Calculated properties

1. InGa2Sb2As(11-20) slab (P3m1, no. 156), 6.5-Å-thick slab: DFT-PBE CBM depth below vacuum 4.4 eV
2. zinc-blende TiC(110) slab (F-43m, no. 216), 11.7-Å-thick slab: DFT-PBE CBM depth below vacuum 3.4 eV
3. GaAlO3(11-20) slab (R3c, no. 161), 4.9-Å-thick slab: DFT-PBEsol CBM depth below vacuum 4.8 eV
4. 2H-Ge(10-11) slab, 7.7 Å layer with hydrogen surface passivation: DFT-r2SCAN CBM depth below vacuum 3.4 eV
5. Sn2S3Se(110) slab (Imm2, no. 44), 5.2-Å-thick slab: DFT-PBEsol CBM depth below vacuum 4.7 eV
6. Mg3HgSTe3(11-20) slab (P3m1, no. 156), 8.9-Å-thick slab: HSE06@PBE CBM depth below vacuum 3.4 eV
7. PbFCl-type BaFI(100) slab, 9.2-Å-thick slab: RPBE CBM depth below vacuum 1.5 eV
8. NaBiS2(11-20) slab (R-3m, no. 166), 8.1-Å-thick slab: DFT-HSE06 CBM depth below vacuum 2.8 eV
9. CdI2-type SnSe2, 2D sheet, N = 3 layers: PBE0@PBE CBM depth below vacuum 4.8 eV; vs lab value: SnSe2 (P-3m1): electron affinity 5.18 eV (n-type)
10. SiGe3(010) slab (Imm2, no. 44), 19.6 Å layer with hydrogen surface passivation: DFT (LDA) CBM depth below vacuum 4.0 eV
11. hafnon (HfSiO4), (110) face, 4.7-Å-thick slab: DFT-PBE CBM depth below vacuum 3.9 eV
12. In2SeS(100) slab (Pmn2_1, no. 31), 6.1-Å-thick slab: DFT-PBEsol CBM depth below vacuum 4.7 eV